Simulation summary

P4/nmm BaHCl(001) on Pnnm In4Te3(010) by r2SCAN+rVV10 => work of separation 0.216 J m⁻², smallest cross-interface atomic separation 3.42 angstrom, interface dipole potential 0.106 eV
KF(100)/RbNdS2(10-14) by r2SCAN+rVV10 with HSE06 band edges (remark: 4f levels left out) => E_v(KF) - E_v(RbNdS2) -4.08 eV, E_c(KF) - E_c(RbNdS2) 1.24 eV
GaN with an amorphous Al0.5Ga0.5O0.91N0.39 overlayer by r2SCAN (remark: a learned potential made the glass) => density of the dielectric 3.97 g/cm3, optical permittivity of the dielectric 3.52
Cu(100)/BaWO4(001) stack by r2SCAN+rVV10 with HSE06 band edges (remark: this method failed a lab check: a barrier's change between two metals on one substrate) => Schottky barrier Φ_n 1.55 eV, Schottky barrier Φ_p 4.66 eV
SiGe(100)–Tl interface by r2SCAN => interfacial energy γ 0.770 J m⁻²
film of SrO(100) on Y3TaO7(010) by r2SCAN+rVV10 => work of separation 0.926 J m⁻², smallest cross-interface atomic separation 2.24 angstrom, interface dipole potential -1.63 eV
Fd-3m YPt2(110) on F-43m SiGe(110) by r2SCAN+rVV10 (remark: this method failed a lab check: work of separation) => work of separation 2.91 J m⁻²
CsBaZn[B(OH)4]F4 [I-4], (130) surface by r2SCAN (remark: perhaps lowered by a distortion) => E_surf 0.3 J m⁻²
CdF2(110)/ZnTe(110) by r2SCAN+rVV10 with HSE06 band edges => E_v(CdF2) - E_v(ZnTe) -4.80 eV, E_c(CdF2) - E_c(ZnTe) -1.61 eV
film of MgSb2O6(100) on ZnSb2O6(100) by r2SCAN+rVV10 => work of separation 3.27 J m⁻², smallest cross-interface atomic separation 1.99 angstrom, interface dipole potential 0.0914 eV
SnZrHf6O16(110) slab [P-42m, No. 111] by r2SCAN => E_surf 1.1 J m⁻²
VN(110)/TiN(001) interface by r2SCAN+rVV10 => work of separation 2.25 J m⁻², work of adhesion (capped at twice the metal surface energy) 2.25 J m⁻², wetting angle 74.9 °, interface distance d_int 1.94 angstrom